Calculated properties

Calculations on Co4AgNb (space group F-43m, cubic) with PET-OMat-S (machine-learned potential) yield a bulk modulus of 170 GPa.
With PET-MAD-S 1.6 (machine-learned potential), we obtain for PbGeSi6 (space group R3m) a bulk modulus of 73 GPa.
With PET-OMat-S (machine-learned potential), we obtain for GaAuLaMg (space group F-43m, cubic) a bulk modulus of 61 GPa.
Calculations on BaSeI (space group Immm, orthorhombic) with PBEsol yield a bulk modulus of 20 GPa.
Calculations on Hg3S2Te (space group P63mc) with PBEsol yield a bulk modulus of 51 GPa.
With HSE06, we obtain for IrTi3Hf2 (space group R-3m, rhombohedral) a bulk modulus of 150 GPa.
With PET-MAD-S 1.6 (machine-learned potential), we obtain for Ag2Sc3Cd (space group P4/mmm, tetragonal) a bulk modulus of 75 GPa.
Calculations on NaCsAsH (space group P3m1, trigonal) with PET-OMat-S (machine-learned potential) yield a bulk modulus of 12 GPa.
With rVV10, we obtain for Zr3Te5Se (space group R3, rhombohedral) a bulk modulus of 29 GPa.
With LDA, we obtain for Ca4Te3O (space group Pm-3m, cubic) a bulk modulus of 49 GPa.
Calculations on AlPt2La2 (space group Immm, orthorhombic) with MACE-MPA-0 (machine-learned potential) yield a bulk modulus of 89 GPa.
Calculations on AlGa2InP3Sb (space group Cm, monoclinic) with PBEsol yield a bulk modulus of 70 GPa.
With MACE-MPA-0 (machine-learned potential), we obtain for Al5CoSc (space group P4/mmm, tetragonal) a bulk modulus of 112 GPa.
Calculations on fcc Y (space group Fm-3m) with PET-OMAD-S (machine-learned potential) yield a bulk modulus of 37 GPa. In the lab, Y (P63/mmc) shows a bulk modulus of 41 GPa (293 K, adiabatic).
With PBEsol, we obtain for Li2BeCl4 (space group I-42m, tetragonal) a bulk modulus of 18 GPa.
Calculations on Ti4IrCu3 (space group P4mm) with MACE-MPA-0 (machine-learned potential) yield a bulk modulus of 149 GPa.
With SevenNet-l3i5 (machine-learned potential), we obtain for potassium peroxodicarbonate (KCO3) (space group R-3c, rhombohedral) a bulk modulus of 16 GPa.
Calculations on GaAl4Sb4As (space group Imm2, orthorhombic) with PBEsol yield a bulk modulus of 56 GPa.
With LDA, we obtain for CdNaRbF6 (space group P312, trigonal) (remark: doubtful: it relaxed to a cell whose proportions differ from the given one's by over 8%) a bulk modulus of 30 GPa.
Calculations on chalcopyrite BeGeN2 with PET-MAD-S 1.6 (machine-learned potential) yield a bulk modulus of 202 GPa.
Calculations on Pb3Cd2S2Se3 (space group R3m) with LDA yield a bulk modulus of 69 GPa.
Calculations on ZrLi2RbKTe4 (space group P2, monoclinic) with PET-OMAD-S (machine-learned potential) yield a bulk modulus of 15 GPa.
Calculations on Al3PBiSb (space group P3m1, trigonal) with HSE06 yield a bulk modulus of 60 GPa.
Calculations on Al5CuTi (space group P4/mmm, tetragonal) with HSE06 yield a bulk modulus of 101 GPa.
Calculations on Al3Cu4Ag (space group P3m1, trigonal) with MACE-MPA-0 (machine-learned potential) yield a bulk modulus of 104 GPa.
Calculations on Pt3S5O (space group R3, rhombohedral) with HSE06+D3(BJ) yield a bulk modulus of 67 GPa.
With PET-OMAD-S (machine-learned potential), we obtain for Cd4SSe2Te (space group P-4m2, tetragonal) a bulk modulus of 50 GPa.
Calculations on Al4RuMn3Mg4 (space group Immm, orthorhombic) with PBEsol yield a bulk modulus of 73 GPa.
With PBEsol, we obtain for Au6Pd2ScHf3 (space group I4mm, tetragonal) a bulk modulus of 171 GPa.
Calculations on W2IrPt (space group Pmm2) with PET-OMat-S (machine-learned potential) yield a bulk modulus of 297 GPa.
With PBEsol, we obtain for TaNbMo3 (space group I4mm) a bulk modulus of 247 GPa.
With PBEsol, we obtain for NiPtY2 (space group P4/mmm, tetragonal) a bulk modulus of 106 GPa.